First-principles data

compound & symmetry & functional & result \\
\hline
ZrMo2O8 & C2/c & DFT (r2SCAN) & first-neighbor distance r(Mo–O) 1.68 Å; first-neighbor distance r(Zr–O) 2.13 Å \\
Ba2Cu3P4 & Ibam & DFT (r2SCAN) & nearest-neighbour spacing d(P–P) 2.25 Å; first-neighbor distance r(Cu–P) 2.32 Å; first-neighbor distance r(Ba–P) 3.19 Å \\
Ta2Cr2C3 & C2/m & DFT (r2SCAN) & first-neighbor distance r(Cr–C) 1.98 Å; first-neighbor distance r(Ta–C) 2.16 Å \\
Ga2 O6 Sr3 & I4/mmm & DFT (r2SCAN) & first-neighbor distance r(Ga–O) 1.87 Å; first-neighbor distance r(Sr–O) 2.46 Å \\
ilmenite-type zinc metagermanate & - & DFT (r2SCAN) & first-neighbor distance r(Ge–O) 1.87 Å; first-neighbor distance r(Zn–O) 1.99 Å \\
B-Nb2O5 & C2/c & DFT (r2SCAN) & first-neighbor distance r(Nb–O) 1.80 Å \\
chalcopyrite silver gallium disulfide & I$\bar{4}$2d & DFT (r2SCAN) & first-neighbor distance r(Ga–S) 2.29 Å; first-neighbor distance r(Ag–S) 2.56 Å \\
SrCaNi3 & P3m1 & r2SCAN+rVV10 & nearest-neighbour spacing d(Ni–Ni) 2.35 Å; first-neighbor distance r(Ca–Ni) 2.61 Å; first-neighbor distance r(Sr–Ni) 2.78 Å \\
barium trisulfide & P2$_{1}$2$_{1}$2 & r2SCAN+rVV10 & nearest-neighbour spacing d(S–S) 2.09 Å; first-neighbor distance r(Ba–S) 3.19 Å \\
CH$_{3}$N$_{5}$OZn & Pbcm & r2SCAN+rVV10 & first-neighbor distance r(O–H) 0.96 Å; first-neighbor distance r(N–H) 1.01 Å; nearest-neighbour spacing d(N–N) 1.28 Å; first-neighbor distance r(C–N) 1.33 Å; first-neighbor distance r(Zn–O) 1.92 Å \\
CaNi & R-3m & r2SCAN+rVV10 & nearest-neighbour spacing d(Ni–Ni) 2.26 Å; first-neighbor distance r(Ca–Ni) 2.94 Å \\
Br1 I2 In1 & P1 & r2SCAN+rVV10 & first-neighbor distance r(In–Br) 2.72 Å; first-neighbor distance r(In–I) 2.90 Å \\
Br4 Cd1 Sn1 & C2/m & r2SCAN+rVV10 & first-neighbor distance r(Cd–Br) 2.77 Å; first-neighbor distance r(Sn–Br) 2.97 Å \\
Br6 Ga1 Ta1 & C2/m & r2SCAN+rVV10 & first-neighbor distance r(Ta–Br) 2.51 Å; first-neighbor distance r(Ga–Br) 2.89 Å \\
Br1 H2 U1 & R$\bar{3}$m & r2SCAN+rVV10 & first-neighbor distance r(U–H) 2.24 Å; first-neighbor distance r(H–Br) 2.98 Å \\
Am1 Pd2 Pt3 & P6/mmm & DFT (r2SCAN) & nearest-neighbour spacing d(Pt–Pt) 2.67 Å; first-neighbor distance r(Pd–Pt) 2.70 Å; first-neighbor distance r(Am–Pd) 3.09 Å \\